First-principles data

1. NiAl (space group R-3m), +1.5% biaxial strain in the (0001) plane: PBEsol density of states within about 0.2 eV of the Fermi energy 0.386 states/eV per atom, average band velocity magnitude at E$_{F}$ 6.590 10⁵ m/s, E(ε) − E(0) 4.671 meV per atom, mean in-plane stress σ$_{∥}$ (positive = tensile) 4.147 GPa
2. monoclinic Cu$_{2}$Co (space group No. 12): PBE density of states within about 0.2 eV of the Fermi energy 0.992 states/eV per atom, spin polarisation of the electronic states near the Fermi level -67.96 %, maximum spin magnetic moment on a single atom 1.621 μ_B
3. tetragonal Al$_{4}$Sr (space group No. 139): LDA (VWN) density of states within about 0.2 eV of the Fermi energy 0.258 states/eV per atom
4. rhombohedral AuPd (space group No. 166), (0001) biaxial strain, ε = -0.5%: PBE density of states within about 0.2 eV of the Fermi energy 0.632 states/eV per atom, average band velocity magnitude at E$_{F}$ 5.192 10⁵ m/s
5. rhombohedral VGe$_{2}$Sb (space group No. 160): r2SCAN density of states within about 0.2 eV of the Fermi energy 0.704 states/eV per atom, average band velocity magnitude at E$_{F}$ 2.552 10⁵ m/s
6. trigonal CuAl$_{2}$ (space group No. 164), (11$\bar{2}$0) biaxial strain, ε = +1.5%: LDA density of states within about 0.2 eV of the Fermi energy 0.245 states/eV per atom, average band velocity magnitude at E$_{F}$ 10.31 10⁵ m/s
7. Ta2Zr3Al (space group R32), on the lattice of Hf2Zr3Al: PBE density of states within about 0.2 eV of the Fermi energy 1.165 states/eV per atom
8. orthorhombic NbTaAsP (space group No. 44), (010) biaxial strain, ε = -2.4%: LDA density of states within about 0.2 eV of the Fermi energy 0.158 states/eV per atom, average band velocity magnitude at E$_{F}$ 3.806 10⁵ m/s
9. Ta2Nb2CN3 (space group P3m1), +1.5% biaxial strain in the (0001) plane, other dimensions held: PBEsol density of states within about 0.2 eV of the Fermi energy 0.273 states/eV per atom
10. rhombohedral Al$_{3}$Co$_{4}$Si (space group No. 146): LDA density of states within about 0.2 eV of the Fermi energy 0.869 states/eV per atom, spin polarisation of the electronic states near the Fermi level -7.97 %, maximum spin magnetic moment on a single atom 0.396 μ_B
11. hexagonal NbP (space group No. 187): PBE density of states within about 0.2 eV of the Fermi energy 0.256 states/eV per atom
12. FeB-type HfSi (space group Pnma): PBEsol density of states within about 0.2 eV of the Fermi energy 0.223 states/eV per atom
13. FeCoNi (space group P3m1), +2% uniaxial strain along [0001]: r2SCAN+rVV10 density of states within about 0.2 eV of the Fermi energy 0.936 states/eV per atom, average band velocity magnitude at E$_{F}$ 3.231 10⁵ m/s, spin polarisation of the electronic states near the Fermi level -71.37 %, maximum spin magnetic moment on a single atom 2.775 μ_B
14. rock-salt TiN (space group No. 225), -0.5% uniaxial deformation along [110]: PBE density of states within about 0.2 eV of the Fermi energy 0.427 states/eV per atom, average band velocity magnitude at E$_{F}$ 6.969 10⁵ m/s, E(ε) − E(0) 0.356 meV per atom, uniaxial normal stress (compression negative) -2.212 GPa
15. VSn2S3Se3 (space group P3m1), -3.6% uniaxial strain along [1-100]: LDA density of states within about 0.2 eV of the Fermi energy 0.256 states/eV per atom, spin polarisation of the electronic states near the Fermi level 48.86 %, maximum spin magnetic moment on a single atom 1.024 μ_B
16. cubic LuS (space group No. 216): PBE density of states within about 0.2 eV of the Fermi energy 0.489 states/eV per atom, average band velocity magnitude at E$_{F}$ 6.006 10⁵ m/s, energy difference ΔE vs. the rock salt (B1) structure 369.6 meV per atom
17. rhombohedral In$_{2}$NP (space group No. 160): PBEsol density of states within about 0.2 eV of the Fermi energy 0.128 states/eV per atom
18. CsCl-type ZnAu: PBE density of states within about 0.2 eV of the Fermi energy 0.245 states/eV per atom, average band velocity magnitude at E$_{F}$ 14.53 10⁵ m/s
19. trigonal SnVSe$_{4}$ (space group No. 156), using the VSnS$_{4}$ cell parameters: LDA density of states within about 0.2 eV of the Fermi energy 0.456 states/eV per atom, spin polarisation of the electronic states near the Fermi level 5.56 %, maximum spin magnetic moment on a single atom 0.694 μ_B
20. trigonal Nb$_{2}$Te (space group No. 164): r2SCAN density of states within about 0.2 eV of the Fermi energy 0.896 states/eV per atom
21. MoWTe$_{2}$S$_{2}$, two-dimensional structure: PBE density of states within about 0.2 eV of the Fermi energy 0.332 states/eV per atom
22. orthorhombic TiTa$_{2}$ZrSi$_{4}$ (space group No. 47), pressurized to 1.5 GPa: PBEsol density of states within about 0.2 eV of the Fermi energy 0.485 states/eV per atom
23. orthorhombic IrSc$_{3}$C$_{4}$ (space group No. 71): LDA density of states within about 0.2 eV of the Fermi energy 0.325 states/eV per atom
24. cubic Fe (space group No. 225), +4.5% biaxial strain parallel to (110), zero out-of-plane strain: r2SCAN density of states within about 0.2 eV of the Fermi energy 0.802 states/eV per atom, average band velocity magnitude at E$_{F}$ 4.217 10⁵ m/s, spin polarisation of the electronic states near the Fermi level -67.96 %, maximum spin magnetic moment on a single atom 2.730 μ_B; vs lab value: unstrained Fe (γ (fcc)): ordered moment = 0.7 μB (for Fe, precipitates in fcc copper, 1.5-4.6 K, neutron diffraction)